- HfO2(-111) (monoclinic, hydroxylated, 2.3 terminal OH nm⁻² + 2.3 bridging OH nm⁻²), surface O atom (bonded to 2 Hf, and to Al of the adsorbate; 0.7 Å below the adsorbate-free surface's top heavy atom) beside the adsorbed product of the step O-H* + AlEt3 → O-AlEt2* + C2H6, coverage 0.76 per nm²: r2SCAN on r2SCAN+rVV10 geometries (remark: the product may have lower forms) Bader charge of O (ground state) -1.43 e, Bader charge of O (with the core hole, counting its charge) -0.85 e
- hydroxyl-terminated wurtzite ZnO(0001) with bridging OH at a surface density of 5.6 nm⁻², surface O atom (bonded to H and Zn; accepting 2 H bonds from O; 0.6 Å above the adsorbate-free surface's top heavy atom) beside intact adsorbed EtOH, coverage 0.92 per nm²: r2SCAN on r2SCAN+rVV10 geometries (remark: the slab has an unscreened polarization field; at best metastable, as a reacted form is lower; a bond of the surface opens) Bader charge of O (ground state) -1.27 e, Bader charge of O (with the core hole, counting its charge) -0.77 e
- α-quartz SiO2(0001) with 9.7 geminal silanols per nm², surface O atom (bonded to H, and to C of the adsorbate; donating an H bond to O; 1.0 Å above the adsorbate-free surface's top heavy atom) beside reacted HCHO (turned into CH3O2 (with OH from the slab, on Si)), coverage 0.70 per nm²: r2SCAN on r2SCAN+rVV10 geometries (remark: other products may be lower) Bader charge of O (ground state) -1.25 e, Bader charge of O (with the core hole, counting its charge) -0.74 e
- an extra O atom in amorphous TiSi, in one cell, at the most stable site, with nearby atoms Ti 1.94, Ti 1.98, Ti 1.99, Ti 2.02 Å away: r2SCAN (remark: a learned potential made the glass) Bader charge of O -1.32 e, rough partial volume of O 9.0 Å³, largest displacement of a host atom (one of Ti) 0.52 Å
- Si2N2O (space group Cmc21), vacancy of N, charge +1, atom: O with 2 Si at 1.60 to 1.65 Å, 2.6 Å from the defect: r2SCAN (remark: the vacancy's electrons may be shared out unevenly) Bader charge of O (ground state) -1.63 e, change in the Bader charge of O (from the perfect crystal) 0.01 e
- monoclinic ZrO2, interstitial H atom (H_i), charge -1: r2SCAN Bader charge of O (one atom 4.0 Å from the defect's centre) -1.30 e, Bader charge of Zr (one atom 4.1 Å from the defect's centre) 2.66 e, Bader charge of Zr (one atom 4.2 Å from the defect's centre) 2.65 e
- MgO, Ga at the Mg position (GaMg), charge +1, atom: O with 1 Ga at 2.03 Å and 5 Mg at 2.12 to 2.20 Å, 2.0 Å from the defect: r2SCAN Bader charge of O (ground state) -1.59 e, change in the Bader charge of O (from the perfect crystal) 0.08 e
- bare AlN(10-10), O atom (in O2; bonded to O, and to Al of the surface; one of 2 alike) of reacted H2O2 (split into O2 (on Al) and 2 × H (on N)), coverage 1.08 per nm²: r2SCAN on r2SCAN+rVV10 geometries (remark: other products may be lower) Bader charge of O (ground state) -0.81 e, range of the initial-state O 1s shifts over the like atoms (highest less lowest) 0.05 eV
- amorphous Al2O3 with 7.2 OH groups/nm², surface O atom (bonded to 3 Al; accepting an H bond from O; 2.9 Å below the adsorbate-free surface's top heavy atom) beside intact adsorbed AlMe3, coverage 0.90 per nm²: r2SCAN on r2SCAN+rVV10 geometries (remark: one small patch, and a learned potential made the glass; the surface is metastable, as it has a lower form; at best metastable, as a reacted form is lower; a bond of the surface opens) Bader charge of O (ground state) -1.63 e, Bader charge of O (with the core hole, counting its charge) -0.94 e
- amorphous HfO2 between W(110) electrodes, O atom (bonded to 1 W at 1.98 Å and 3 Hf at 2.16 to 2.55 Å; 2.2 Å into the amorphous HfO2 from the electrode's outer plane) in a stack: r2SCAN (remark: one small model of the interface; the stack has a lower, rebuilt form) Bader charge of O (ground state) -1.29 e, gain of electrons on the atom with a core hole (in the bands within about 1 eV of the Fermi level) -0.02
- HfZrO4 (space group Pc), Y on Hf's site next to a vacancy of O, polar orthorhombic phase, Hf and Zr in alternate (001) planes, charge +1, on the O site with 2 Hf at 2.04 to 2.13 Å and 1 Zr at 2.17 Å: r2SCAN Bader charge of O (one atom 3.5 Å from the defect's centre) -1.33 e, Bader charge of O (one atom 3.7 Å from the defect's centre) -1.35 e, Bader charge of Zr (one atom 3.9 Å from the defect's centre) 2.68 e, Bader charge of O (mean over 3 atoms 4.9 Å from the defect's centre) -1.33 e, Bader charge of Zr (one atom 5.4 Å from the defect's centre) 2.67 e
- Ru(0001) with a quarter monolayer of atomic oxygen adsorbed at hcp hollows in a (2×2) arrangement, surface O atom (bonded to 3 Ru, and to Si of the adsorbate; 0.4 Å above the adsorbate-free surface's top heavy atom) beside the adsorbed product of the step SiMe3(NMe2) → SiMe3* + NMe2*, coverage 0.99 per nm²: r2SCAN on r2SCAN+rVV10 geometries (remark: the product may have lower forms) Bader charge of O (ground state) -1.33 e, Bader charge of O (with the core hole, counting its charge) -0.88 e
- bare Si(100) slab with p(2×2) dimer buckling, O atom (bonded to C and Si, and to Si of the surface) of intact adsorbed SiMe3(OMe), coverage 0.85 per nm²: r2SCAN on r2SCAN+rVV10 geometries (remark: at best metastable, as a reacted form is lower) Bader charge of O (ground state) -1.48 e, Bader charge of O (with the core hole, counting its charge) -0.89 e, adsorbate's gain of Bader electrons with the core hole (which overstates the charge transfer) 0.22
- InGaZnO4 (space group P2/m, no. 10), defect pair of a native O interstitial and W at the In position (O_i–W_In), Ga and Zn ordered in rows, charge +3, on the In site with 6 O at 2.17 to 2.23 Å and the O site with 1 Ga at 1.94 Å and 3 In at 2.21 to 2.23 Å: r2SCAN Bader charge of O (one atom 1.0 Å from the defect's centre) -0.60 e, Bader charge of O (one atom 2.0 Å from the defect's centre, the lower in value of 2 sorts there) -1.22 e, Bader charge of O (one atom 2.0 Å from the defect's centre, the higher in value of 2 sorts there) -1.16 e, Bader charge of O (one atom 2.1 Å from the defect's centre, the 3rd highest in value of 3 sorts there) -1.24 e, Bader charge of O (one atom 2.1 Å from the defect's centre, the 2nd highest in value of 3 sorts there) -1.18 e, Bader charge of O (one atom 2.1 Å from the defect's centre, the highest in value of 3 sorts there) -0.67 e